DFT results

Within HSE06-D3(BJ)//r2SCAN+rVV10, the etch step (*O)2SiF2 + H2O(g) → (*O)SiF2(OH) + *OH (H2O breaking the Si-O back bond; once the site has reacted with 1 HF) on a-SiO2 with F at an areal density of 4.1 × 10¹⁴ cm⁻² (cleavage of the 1.60 Å bond of the Si initially coordinated by F at 1.56 and 1.57 Å and O at 1.60 and 1.60 Å, cell area 1.45 nm²) (remark: one edge is a state of the slab's back; one patch of a glass that a learned potential made; one site of one small amorphous model; the surface is metastable, as it has a lower form) is found to have a calculated energy gap Eg of the thin slab with its surface states prior to the reaction of 7.67 eV, an E_HOMO (slab, before reaction, vs. vacuum) of -9.83 eV, a LUMO level of the slab before the etch step (E_vac = 0) of -2.16 eV, a calculated thin-slab band gap including surface states at the transition state of 7.65 eV and a calculated band gap of the thin slab with adsorbed products, including surface states of 7.55 eV.

The reaction O-H* + O-SiH(NMe2)2* → (O)2SiH(NMe2)* + HNMe2 (later ligand exchange; following O-H* + SiH(NMe2)3 → O-SiH(NMe2)2* + HNMe2; the grafted Si is bonded to one O of the surface) on Si(100)-2×1 saturated with coadsorbed OH and H (one pair per dimer, all OH on one side of the row) (computational cell spanning 1.18 nm^2) was studied in HSE06-D3(BJ)//r2SCAN+rVV10 (remark: its k-points omit Γ, so the gap may be too wide), where its calculated initial band gap Eg of the thin slab with its surface states equals 1.99 eV, its pre-reaction HOMO level of the slab relative to E_vac equals -4.82 eV, its vacuum-aligned lowest empty level of the slab before the surface reaction equals -2.84 eV and its calculated band gap of the thin slab at the transition state (surface states included) equals 1.94 eV.